{"compound": "bare (0001) face of ruthenium", "system": "bis(ethylcyclopentadienyl)ruthenium adsorbed on a full inhibitor layer of diethyl sulfide (bound by Et2S → C2H5S* + C2H5*; 2.5 per nm²), less one molecule per cell,, surface cell area 1.57 nm²", "method": "r2SCAN+rVV10", "remark": "the inhibitors move aside, over an unknown barrier", "shortest carbon–ruthenium distance, from the molecule to the surface [Å]": 2.24, "d_min(Ru_mol–Ru_surf) [Å]": 2.70, "d(Ru_mol···S_inh), shortest [Å]": 2.35, "h(Ru) of the precursor above the uppermost heavy atom of the unperturbed layer [Å]": -1.6, "net QTAIM (Bader) charge of the adsorbed species [e]": -0.24}